DFT results

decomposition of Al(C2H5)2(Cp)* into Al(C2H5)2* and (Cp)* on Al/Ru-terminated RuAl(110)
functional: harmonic transition-state theory on r2SCAN+rVV10//rev-vdW-DF2
remark: the same calculation in rev-vdW-DF2 missed its lab check on barriers; an adsorbate's ring lies on the surface, and has nearly left its metal; the slab's lower magnetic state isn't used
log10(k1/s⁻¹), forward step, T = 200 °C: 10.7
log10(k1/s⁻¹), forward step, T = 300 °C: 11.3
log10(k1/s⁻¹), forward step, T = 400 °C: 11.7

elemental silicon, defect pair of substitutional Ga and substitutional Au, in its lowest form at each charge
functional: DFT (r2SCAN)
remark: the spin is unsure
E(+1/0) - E_VBM: 0.09 eV
pressure coefficient of the (+1/0) transition level relative to the valence band maximum: 1 meV/GPa
pressure coefficient of the energy separation from the (+1/0) level up to the CBM: -19 meV/GPa

bare Co(0001), N atom (bonded to N) of intact adsorbed N2, coverage 1.19 per nm²
functional: r2SCAN ΔSCF on r2SCAN+rVV10 geometries
EB(N 1s) (EF = 0, calibrated to one experimental line): 398.82 eV

a-In-Zn-O (In:Zn = 2:1) containing an O_i defect, at a site where it rests at charge 0 as a peroxide ion, with O bonded to In at 2.21 Å, In at 2.37 Å, and O bonded to In at 2.18 Å, In at 2.18 Å
functional: DD-PBE0
remark: a learned potential made the glass; not checked against measurements, and a related check on crystals missed; a single hole may be bound too weakly; one site in one model; includes a lasting rearrangement of the glass
E_CBM - E(0/−1): 0.07 eV
E_CBM - E(−1/−2): 1.65 eV
acceptor ionization energy (0/−1): 2.52 eV
E(−1/−2) - E_VBM: 0.94 eV

4H-SiC(11-20) with an adlayer of H, neutral S atom on C's site, 1.07 nm² cell
functional: HSE06-D3(BJ)//r2SCAN+rVV10
remark: r2SCAN+rVV10 missed its lab check; includes a rearrangement of the surface
segregation energy from the fifth atomic layer to the fourth atomic layer (negative if favourable): -0.01 eV

amorphous 2:1:3 indium-gallium-zinc oxide, O atom (bonded to 1 In and 2 Zn; 3.74 Å from the defect) at an O vacancy with one H 3.6 Å away (charge -1; as H on metal; the missing O was bonded to 1 In, 2 Ga and 1 Zn; the metals nearest to the vacant site are Ga at 1.3 Å, In at 1.7 Å, Zn at 2.7 Å, Ga at 3.1 Å and Zn at 3.3 Å)
functional: DFT (r2SCAN)
remark: not checked against measurements; a learned potential made the glass; metals trap two of the electrons, and in HSE06 such forms are almost never as stable as charge +1; without the cell's charged background, about 0.2 eV higher per unit of positive charge; with the core hole its sign may differ
O 1s binding energy shift in the initial-state approximation, relative to the O mean in the pristine film: -0.64 eV
O 1s binding energy shift in the initial-state approximation, relative to the same atom without the defect: 0.21 eV

interstitial H near the interface of SiO2 on Si0.75Ge0.25(110) strained to Si, 0.3 Å into the Si0.75Ge0.25 from interface 1, bonded to 2 Si at charge +1, bonded to 1 Si at charge -1
functional: HISS
remark: one site in one model; the same calculation in HSE06 missed its lab check
trap energy ET − EV for the +1/-1 transition, with respect to the Si0.75Ge0.25 valence band: 0.77 eV

[Ag(CH2N5)(OH)]⁻(aq), linear, singlet, ligand bound by 1 ring N; ligand, in any protonation state: 5-aminotetrazolate
functional: B3LYP-D4/C-PCM with no outer waters
O–H bond length for the most positively charged H: 0.969 Å
vibrational ZPE: 168.3 kJ/mol
CN of Ag: 2